Calculated properties

Task: estimate the ωB97M-V/C-PCM//B3LYP-D4 result for the aqueous cleavage of the Si-N bond of Si(OSi(OH)3)(OH)2-NHSiH3 (a cluster model of nitride with silica on it) by F⁻ with NH4⁺ (3 more waters included explicitly, 1 mol dm⁻³ etchant with its components already associated, proceeds associatively) (remark: this method missed its lab check).
Answer: Gibbs energy of the reactant complex relative to the separated reactants (25 °C) -3.1 kJ/mol, Gibbs energy of the first transition state relative to the separated reactants (Si-F forms, 25 °C) 32.5 kJ/mol, Gibbs energy of the first intermediate relative to the separated reactants (adduct, 25 °C) 6.2 kJ/mol, Gibbs energy of the second transition state relative to the separated reactants (H transfer, 25 °C) 28.1 kJ/mol, Gibbs energy of the second intermediate relative to the separated reactants (adduct, 25 °C) 3.5 kJ/mol and Gibbs energy of the third intermediate relative to the separated reactants (adduct, 25 °C) 25.5 kJ/mol

Q: What does ωB97M-V/SMD//B3LYP-D4 give for the aqueous Ge(OGeH$_{3}$)$_{2}$(OH)-OGeH$_{3}$ + OH⁻ reaction (Ge–O cleavage, GeO$_{2}$ cluster model) (3 additional explicit H₂O, etchant at 1 mol L⁻¹, associative reaction path) (remark: this method missed its lab check)?
A: The Gibbs energy of the reactant complex relative to the separated reactants (25 °C) is -3.7 kJ/mol, the Gibbs energy of the first transition state relative to the separated reactants (Ge-O forms and 2 H transfers, 25 °C) is 36.9 kJ/mol, the Gibbs energy of the intermediate relative to the separated reactants (adduct, 25 °C) is -5.5 kJ/mol, the Gibbs energy of the second transition state relative to the separated reactants (Ge-O breaks, 25 °C) is 28.9 kJ/mol and the Gibbs energy of the product complex relative to the separated reactants (25 °C) is 3.7 kJ/mol.

Q: What does LC-ωPBE-D3(BJ)/SMD//B3LYP-D4 give for the oxidative attack of H$_{2}$SO$_{5}$ on the Ge–Si bond of the GeH(OH)$_{2}$–SiH$_{3}$ cluster model of SiGe in water (3 more explicit waters, c(etchant) = 1 mol/L, etchant preassembled, oxidation in multiple steps) (remark: this method missed its lab check)?
A: The Gibbs energy of the reactant complex relative to the separated reactants (25 °C) is 1.8 kJ/mol, the Gibbs energy of the first transition state relative to the separated reactants (Si-O forms and 2 H transfers, 25 °C) is 75.5 kJ/mol, the Gibbs energy of the first intermediate relative to the separated reactants (with the bond whole, 25 °C) is 84.6 kJ/mol, the Gibbs energy of the second transition state relative to the separated reactants (Ge-Si breaks and H transfer, 25 °C) is 86.6 kJ/mol, the Gibbs energy of the second intermediate relative to the separated reactants (with the bond broken and nothing in its place, 25 °C) is 34.0 kJ/mol and the Gibbs energy of the third transition state relative to the separated reactants (Ge-O forms, O-O breaks and 3 H transfers, 25 °C) is 86.8 kJ/mol.

Task: estimate the ωB97M-V/C-PCM//B3LYP-D4 result for the aqueous cleavage of the Si-Si bond of SiF-Si at a corner of a ten-atom cage cut from silicon and capped with H, as on a (111) face (a cluster model of silicon) by acid hydrolysis with H3O⁺ (3 further explicit waters, etchant at 1 mol/L, associative path) (remark: this method missed its lab check; a structure keeps a stray imaginary mode; probably too high, as the hydronium must stay beside the bond).
Answer: Gibbs energy of the reactant complex relative to the separated reactants (25 °C) 44.2 kJ/mol

Q: What does r2SCAN-D4/SMD//B3LYP-D4 give for the aqueous oxidation of the Si-Si bond of SiF3-SiH3 (a cluster model of silicon) by H2O2 with NH3 (3 further explicit waters, etchant at 1 mol/L, its parts already together, multistep oxidation) (remark: this method missed its lab check)?
A: The Gibbs energy of the reactant complex relative to the separated reactants (25 °C) is 25.1 kJ/mol, the Gibbs energy of the first transition state relative to the separated reactants (Si-O forms, 25 °C) is 29.5 kJ/mol, the Gibbs energy of the first intermediate relative to the separated reactants (adduct, 25 °C) is 19.2 kJ/mol, the Gibbs energy of the second intermediate relative to the separated reactants (adduct, 25 °C) is -25.6 kJ/mol, the Gibbs energy of the third transition state relative to the separated reactants (Si-O forms, Si-Si breaks, O-O breaks and H transfer, 25 °C) is -30.3 kJ/mol and the Gibbs energy of the product complex relative to the separated reactants (25 °C) is -567.6 kJ/mol.

Task: estimate the ωB97M-V/C-PCM//B3LYP-D4 result for B-O bond cleavage in B(OH)$_{2}$-OSi(OH)$_{3}$ (a borosilicate glass cluster model) by F⁻ in aqueous solution (4 additional explicit H₂O, etchant at 1 mol L⁻¹, associative reaction path) (remark: this method missed its lab check).
Answer: Gibbs energy of the reactant complex relative to the separated reactants (25 °C) 0.4 kJ/mol, Gibbs energy of the first transition state relative to the separated reactants (B-F forms, 25 °C) 17.3 kJ/mol, Gibbs energy of the intermediate relative to the separated reactants (adduct, 25 °C) -16.3 kJ/mol, Gibbs energy of the second transition state relative to the separated reactants (B-O breaks, 25 °C) 45.7 kJ/mol and Gibbs energy of the product complex relative to the separated reactants (25 °C) -6.6 kJ/mol

Task: estimate the ωB97M-V/SMD//B3LYP-D4 result for aqueous acid hydrolysis of the Si-H bond of Si(SiH$_{3}$)$_{2}$(OH)-H, a cluster model of silicon, with H$_{3}$O⁺ (3 additional explicit water molecules, 1 M etchant, direct pathway without adduct formation) (remark: this method missed its lab check; probably too high, as the hydronium must stay beside the bond).
Answer: Gibbs energy of the reactant complex relative to the separated reactants (25 °C) 29.8 kJ/mol, Gibbs energy of the transition state relative to the separated reactants (Si-O forms, Si-H breaks and 2 H transfers, 25 °C) 115.4 kJ/mol and Gibbs energy of the product complex relative to the separated reactants (25 °C) -34.1 kJ/mol

Q: What does DLPNO-CCSD(T)/CBS//B3LYP-D4 plus ωB97M-V/SMD solvation give for the splitting of the Si–Si linkage in SiH(OH)$_{2}$-SiH$_{3}$ (a molecular model of silicon) by the combined action of HF and H$_{3}$O⁺ in water (3 more waters included explicitly, 1 mol dm⁻³ etchant with its components already associated, proceeds associatively) (remark: this method missed its lab check)?
A: The Gibbs energy of the reactant complex relative to the separated reactants (25 °C) is 17.4 kJ/mol, the Gibbs energy of the first transition state relative to the separated reactants (Si-F forms and 2 H transfers, 25 °C) is 76.5 kJ/mol, the Gibbs energy of the first intermediate relative to the separated reactants (adduct, 25 °C) is 55.6 kJ/mol, the Gibbs energy of the second transition state relative to the separated reactants (Si-Si breaks, 25 °C) is 106.3 kJ/mol, the Gibbs energy of the second intermediate relative to the separated reactants (with the bond broken and a new group on the center, 25 °C) is 83.0 kJ/mol and the Gibbs energy of the product complex relative to the separated reactants (25 °C) is -116.4 kJ/mol.

Q: What does PBE0-D3(BJ)/SMD//B3LYP-D4 give for NH$_{3}$-promoted aqueous hydrolysis of the Si–H bond in a Si(SiH$_{3}$)F$_{2}$-H cluster representing silicon (3 additional explicit H₂O, etchant at 1 mol L⁻¹, associative reaction path) (remark: this method missed its lab check)?
A: The Gibbs energy of the reactant complex relative to the separated reactants (25 °C) is 25.9 kJ/mol, the Gibbs energy of the first transition state relative to the separated reactants (Si-O forms and 2 H transfers, 25 °C) is 20.7 kJ/mol, the Gibbs energy of the intermediate relative to the separated reactants (adduct, 25 °C) is -20.6 kJ/mol, the Gibbs energy of the second transition state relative to the separated reactants (Si-H breaks and H transfer, 25 °C) is 29.6 kJ/mol and the Gibbs energy of the product complex relative to the separated reactants (25 °C) is -93.3 kJ/mol.

Task: estimate the r2SCAN-D4/SMD//B3LYP-D4 result for the hydrolysis of the Si–O bond of Si(CH$_{3}$)$_{2}$(OH)-OH (a low-k organosilicate cluster model) in aqueous solution (in neat water with 3 additional explicit waters, associative route) (remark: this method missed its lab check).
Answer: Gibbs energy of the reactant complex relative to the separated reactants (25 °C) 7.0 kJ/mol, Gibbs energy of the first transition state relative to the separated reactants (Si-O forms and 3 H transfers, 25 °C) 114.6 kJ/mol, Gibbs energy of the first intermediate relative to the separated reactants (adduct, 25 °C) 112.2 kJ/mol, Gibbs energy of the second intermediate relative to the separated reactants (adduct, 25 °C) 122.7 kJ/mol, Gibbs energy of the third intermediate relative to the separated reactants (adduct, 25 °C) 113.3 kJ/mol and Gibbs energy of the fourth transition state relative to the separated reactants (Si-O breaks and 3 H transfers, 25 °C) 113.9 kJ/mol

Q: What does r2SCAN-D4/SMD//B3LYP-D4 give for the aqueous cleavage of the Si-O bond of SiF3-OGa(OH)2(H2O) (a cluster model of a silicate of Ga) by water (3 further explicit waters, in pure water, associative path) (remark: this method missed its lab check; includes the metal's uptake of water; the metal may hold too few waters; forms with a further bridge, which can be much lower, were left out)?
A: The Gibbs energy of the reactant complex relative to the separated reactants (25 °C) is -27.2 kJ/mol, the Gibbs energy of the first transition state relative to the separated reactants (Si-O forms and H transfer, 25 °C) is 0.0 kJ/mol, the Gibbs energy of the first intermediate relative to the separated reactants (adduct, 25 °C) is -17.2 kJ/mol, the Gibbs energy of the second transition state relative to the separated reactants (H transfer, 25 °C) is -3.1 kJ/mol, the Gibbs energy of the second intermediate relative to the separated reactants (adduct, 25 °C) is -15.3 kJ/mol and the Gibbs energy of the third transition state relative to the separated reactants (Si-O breaks, 25 °C) is 10.6 kJ/mol.

Q: What does ωB97M-V/C-PCM//B3LYP-D4 give for the SiH$_{2}$(OH)–SbH$_{2}$ cluster model of Sb-doped silicon with its Si–Sb bond cleaved by NH$_{2}$O⁻ in aqueous solution (3 additional explicit H₂O, etchant at 1 mol L⁻¹, associative reaction path) (remark: this method missed its lab check)?
A: The Gibbs energy of the reactant complex relative to the separated reactants (25 °C) is -29.9 kJ/mol, the Gibbs energy of the first transition state relative to the separated reactants (Si-O forms, 25 °C) is 7.2 kJ/mol, the Gibbs energy of the first intermediate relative to the separated reactants (adduct, 25 °C) is -45.9 kJ/mol, the Gibbs energy of the second transition state relative to the separated reactants (Si-Sb breaks, 25 °C) is -38.0 kJ/mol, the Gibbs energy of the second intermediate relative to the separated reactants (with the bond broken and a new group on the center, 25 °C) is -72.7 kJ/mol and the Gibbs energy of the third transition state relative to the separated reactants (H transfer, 25 °C) is -33.3 kJ/mol.

Task: estimate the PBE0-D3(BJ)/SMD//B3LYP-D4 result for the aqueous cleavage of the Ge-O bond of Ge(OH)3-OSiH3 (a cluster model of SiGe's oxide) by water (4 further explicit waters, in pure water, associative path) (remark: this method missed its lab check).
Answer: Gibbs energy of the reactant complex relative to the separated reactants (25 °C) 12.6 kJ/mol, Gibbs energy of the first intermediate relative to the separated reactants (adduct, 25 °C) 34.5 kJ/mol, Gibbs energy of the second intermediate relative to the separated reactants (adduct, 25 °C) 49.0 kJ/mol, Gibbs energy of the third intermediate relative to the separated reactants (adduct, 25 °C) 47.3 kJ/mol and Gibbs energy of the product complex relative to the separated reactants (25 °C) 20.3 kJ/mol

Q: What does ωB97M-V/C-PCM//B3LYP-D4 give for the reaction of HF with Zn(OH)(H$_{2}$O)$_{2}$–TeH (model compound for ZnTe) that cleaves the Zn–Te linkage in aqueous solution (3 added explicit waters, c(etchant) = 1 mol/L, via initial addition of the new group to the metal) (remark: this method missed its lab check; includes the metal's uptake of water; the metal may hold too few waters)?
A: The Gibbs energy of the reactant complex relative to the separated reactants (25 °C) is -38.7 kJ/mol, the Gibbs energy of the first transition state relative to the separated reactants (Zn-F forms, 25 °C) is -19.3 kJ/mol, the Gibbs energy of the intermediate relative to the separated reactants (with the bond whole and a new group other than water on the metal, 25 °C) is -45.1 kJ/mol and the Gibbs energy of the product complex relative to the separated reactants (25 °C) is -9.0 kJ/mol.

Task: estimate the ωB97M-V/C-PCM//B3LYP-D4 result for the aqueous cleavage of the Ti-O bond of TiF3-OSi(OH)3 (a cluster model of a silicate of Ti) by HCl (3 further explicit waters, etchant at 1 mol/L, its parts already together, a path on which the metal first binds the new group) (remark: this method missed its lab check; includes the metal's uptake of water; the metal may hold too few waters; forms with a further bridge, which can be much lower, were left out).
Answer: Gibbs energy of the reactant complex relative to the separated reactants (25 °C) -44.6 kJ/mol, Gibbs energy of the first transition state relative to the separated reactants (Ti-Cl forms, 25 °C) -8.2 kJ/mol, Gibbs energy of the first intermediate relative to the separated reactants (with the bond whole and a new group other than water on the metal, 25 °C) -37.7 kJ/mol, Gibbs energy of the second transition state relative to the separated reactants (H transfer, 25 °C) -29.1 kJ/mol, Gibbs energy of the second intermediate relative to the separated reactants (with the bond whole and a new group other than water on the metal, 25 °C) -41.2 kJ/mol and Gibbs energy of the product complex relative to the separated reactants (25 °C) -43.2 kJ/mol

Q: What does r2SCAN-D4/SMD//B3LYP-D4 give for neutral Sn–O bond hydrolysis in Sn(OH)F$_{2}$–OSn(OH)$_{3}$ (SnO$_{2}$ cluster model) in water (hydrolysis in pure H₂O, 3 explicit waters in addition to the reactants) (remark: this method missed its lab check; includes the metal's uptake of water; the metal may hold too few waters; forms with a further bridge, which can be much lower, were left out)?
A: The Gibbs energy of the reactant complex relative to the separated reactants (25 °C) is -156.7 kJ/mol, the Gibbs energy of the transition state relative to the separated reactants (Sn-O breaks, 25 °C) is -103.4 kJ/mol and the Gibbs energy of the product complex relative to the separated reactants (25 °C) is -126.1 kJ/mol.